Calculations on Mg3V2O8 (space group R-3m) with r2SCAN yield a formation energy of -2.82 eV per atom.